compound	space group	method	result
GeVF6	R-3	r2SCAN+U	density 4.03 g/cm³; energy above competing phases -8 meV/atom
cesium cobalt telluride CsCoTe₂	P1̄, No. 2	r2SCAN+rVV10	theoretical band gap 0.43 eV
BrCl₈P	Cm, No. 8	r2SCAN+D4	volume 28.5 Å³/atom
gallium orthotantalate (GaTaO₄)	C2/m, No. 12	r2SCAN+rVV10	net moment 0.00 μB/atom